First-principles data

1. C16H6S6 (space group C2/c), at 1.5 GPa: r²SCAN+D4 direction-averaged hole mass mh (harmonic mean) 1.078 m_e
2. Bi2PS2 (space group C2/m): mTASK calculated band gap Eg 0.97 eV
3. Ti2PSb (space group P63/mmc), +2% uniaxial strain along [11-20]: DFT (PBEsol) reflectance R at λ = 589 nm 41.82 %, n at 589 nm 3.193, extinction coefficient at 589 nm 2.091, n at 193 nm 1.626, extinction coefficient at 193 nm 2.466
4. Ni3WV3Si5 (space group R3m): PBEsol+DMFT largest lasting magnetic moment of any d shell in the paramagnetic regime 0.610 μ_B, maximum equal-time d-shell moment 2.008 μ_B, quasiparticle mass renormalisation 1.461
5. GaZnPdIr2FeTi2 (space group I212121), uniaxial [100] strain of +2.4%: DFT (PBEsol) magnetic moment per atom 0.02 μB per atom
6. cubic perovskite TaRbO3, lattice fixed to that of KTaO3: vdW-DF3-opt1 (remark: doubtful) direction-averaged hole mass mh (harmonic mean) 1.397 m_e
7. MnP2 (space group P6/mmm): PBEsol+DMFT (remark: not the ground state) calculated band gap Eg 0.00 eV
8. Pt2VTi3Si3 (space group P3m1): MACE-MPA-0 (machine-learned potential) G_Hill 20.87 GPa, E_Hill 59.16 GPa, stiffness matrix element C11 159.4 GPa, stiffness matrix element C12 102.8 GPa, stiffness matrix element C13 100.6 GPa, stiffness matrix element C33 148.2 GPa